First-principles data

SrRu2O6 (space group P63/mcm); DFT-PBEsol; formation energy: -1.51 eV per atom
tetragonal Rb₄IrO₄ (100) (space group #87), 8.2-Å-thick slab; DFT (LDA) (remark: not the ground state); ionization potential: 1.12 eV
orthorhombic AgCu₉ (space group #65), neutral C in an interstitial position (Cᵢ), cell size N_atoms = 50; DFT-HSE06; density of states within about 0.4 eV of the Fermi level: 0.218 states/eV per atom
monoclinic Co₂Pd₃Ni (space group #8), substitutional Ga on the Ni site (GaNi), site fraction 1/6; vdW-DF2; density of states within about 0.4 eV of the Fermi level: 1.227 states/eV per atom; spin polarisation near the Fermi level: -63.07 %; net spin moment of the cell: 28.95 μB; largest spin moment on one atom: 1.852 μB
trigonal CdZn₃Se₂Te₂ (space group #156), substitutional Sb on the Te site (SbTe) (next to 3 Cd and 1 Zn), with 12.5% antimony; DFT-r2SCAN (remark: doubtful: the moment doesn't fit the electron count, so bands are partly filled on this k-mesh); net spin moment of the cell: 0.556 μB; largest spin moment on one atom: 0.146 μB
trigonal La₂Pt₃PdSn₂ (112̄0) (space group #156), 9.2-Å-thick slab; DFT-r2SCAN; surface energy: 1.08 J/m²
tetragonal Sc₄AsS₃ (100) (space group #139), 7.8-Å-thick slab; DFT-HSE06; work function: 2.85 eV
orthorhombic KMgTlSiTe₄ (space group #23), substitutional Br on the Te site (BrTe), site fraction 1/16; TASK; computed widest gap near the Fermi level: 1.339 eV; computed gap between filled and empty levels: 1.339 eV
Ba4CaTe5, (11-20) film, about 10 Å thick ({110} on the underlying cubic axes); DFT (LDA); electron affinity: 2.16 eV
VPt9Pd2 (space group P4/mmm); PBEsol+DMFT; largest lasting moment of a d shell in the paramagnet: 0.526 μB; largest instantaneous moment of a d shell: 1.907 μB
La2NbO5 (space group I4/m), Ta substituting for Nb, 1 in 4; DFT-PBEsol; substitution energy: -0.44 eV
orthorhombic MgZn₂O₃ (110) (space group #20), 8.6-Å-thick slab; DFT-HSE06; mean distance to the nearest neighbour: 1.930 Å; distance between the film's outermost nuclei: 7.720 Å; shortest distance between two atoms: 1.883 Å
tetragonal Sn₅SSe₄ (001) (space group #139), 14.8-Å-thick slab; DFT-HSE06; ionization potential: 4.00 eV
monoclinic LiSb₃O₈ (space group #14), substitutional Pd on the Li site (PdLi), site fraction 1/4; DFT-r2SCAN; substitution energy: 5.07 eV
trigonal Ti₅NbC₃N₃ (space group #156), substitutional P on the N site (PN) (site 3 of 3), site fraction 1/12; DFT-r2SCAN; substitution energy: 3.56 eV
Ti9VSi6 (space group P312); BLYP; density of states within about 0.4 eV of the Fermi level: 0.715 states/eV per atom
rhombohedral Ta₂RhC (space group #166), neutral vacant Rh site (VRh), cell size N_atoms = 28; MS-B86bl; density of states within about 0.4 eV of the Fermi level: 0.552 states/eV per atom
hexagonal HfAgZn (112̄0) (space group #187), 4.5-Å-thick slab; DFT-r2SCAN; surface energy: 1.43 J/m²
Y₅P₄S, (100) thin film, ~9 Å thick ({310} of the parent cubic lattice), outermost Y replaced by In; DFT-HSE06 (remark: doubtful); work function: 4.39 eV
trigonal Mg₃La₃PdAu₂ (space group #157), substitutional Y on the La site (YLa), site fraction 1/9; DFT-HSE06; density of states within about 0.4 eV of the Fermi level: 0.700 states/eV per atom
eta-Mn3N2 (space group I4/mmm), (110) surface, 5.9 Å film; DFT-PBEsol (remark: not the ground state); net magnetic moment: 1.48 μB per atom
MgZr2Mo (space group P4/mmm), neutral H interstitial, 32-atom cell; GAM; density of states within about 0.4 eV of the Fermi level: 0.910 states/eV per atom
Li2PtH6 (space group Fm-3m), (111) surface, 11.4 Å film; DFT-r2SCAN; ionization potential: 6.48 eV
monoclinic MgSnZn₂O₄ (space group #8), neutral antisite Zn on the Sn sublattice (ZnSn), supercell size: 32 atoms, reference: pure elements; DFT (LDA) (remark: doubtful: it includes the strain energy of another functional's geometry); formation energy: -1.27 eV
orthorhombic BaCaCoNaN (space group #74); DFT-r2SCAN; mean distance from Ca to its 2 nearest neighbours: 2.703 Å
orthorhombic Sc₃Se (001) (space group #63), 8.5-Å-thick slab; DFT (LDA); density of states within about 0.2 eV of the Fermi level: 1.337 states/eV per atom
hexagonal La₂PdCuGe₂ (space group #187); DFT-r2SCAN; density of states within about 0.4 eV of the Fermi level: 0.535 states/eV per atom
Ba2Sn3S8 (space group C2/m), Br substituting for S (site 2 of 3), 1 in 16; DFT-HSE06 (remark: doubtful: it includes the strain energy of another functional's geometry); substitution energy: -0.04 eV
TeSe (space group P212121); DFT-PBEsol (remark: doubtful: this method may have relaxed the cell to another structure than the given one); lattice constant a: 6.303 Å; lattice constant b: 6.568 Å; lattice constant c: 11.01 Å; density: 6.019 g/cm³; mean distance to the nearest neighbour: 2.651 Å
tetragonal LaTi₂Rh₂ (100) (space group #139), 8.5-Å-thick slab; r2SCAN+D3(BJ)-ATM+SOC; surface energy: 1.90 J/m²
monoclinic AgCu₂AuSn₂ (space group #15); optPBE-vdW; density of states within about 0.4 eV of the Fermi level: 0.335 states/eV per atom
tetragonal FeCo₂Al₃ (space group #123); DFT-r2SCAN; net magnetic moment: 0.08 μB per atom